Calculated properties

## SiO2 in C2221, (110)-oriented surface, film thickness 13.2 Å
r2SCAN meta-GGA results
ionization potential: 6.6 eV
experimental value: SiO2 (amorphous): ionisation energy = 9.4 eV

## LiCl in R-3m, neutral Cl-site vacancy, 32-atom simulation cell, +1% equibiaxial strain parallel to (111)
DFT (PBEsol) results
net magnetic moment of the simulation cell (spin only): 1.002 μB
largest local spin magnetic moment μ_spin: 0.009 μB

## YAlIn2 in P4/mmm
DFT (PBEsol) results
remark: doubtful: it includes the strain energy of another functional's geometry
E_mix (ref. YAl3 and YIn3, both Pm-3m): 38.28 meV atom⁻¹

## PbSnO2 in P4mm, sheet, 3 layers
HSE06@PBE results
remark: doubtful
conduction band minimum below the vacuum level: 1.6 eV

## NbMo2S3Se3 in Cm
PBE+D3(BJ) results
electronic density of states near the Fermi level (within about 0.2 eV): 0.371 states/eV per atom

## CuPt-ordered InAlP2 in R3m, (11-20) surface, 8.1 Å film
LAK results
conduction band minimum below the vacuum level: 3.9 eV

## RuNbO4 in Cmmm, Cl on the O site (next to 2 Nb and 1 Ru), 1 out of 16
PW91 results
electronic density of states near the Fermi level (within about 0.4 eV): 0.546 states/eV per atom

## In4Sb3As in P-43m, Pb on the In site, 1 out of 16
revTPSS results
remark: doubtful: it includes the strain energy of another functional's geometry
substitutional energy: 0.8 eV